formula	symmetry	functional	average volume per atom [Å3/atom]
Li2BaGeSe4	No. 121	HSE06	26
Mg2PdIn2 intermetallic	No. 123	r2SCAN+rVV10	20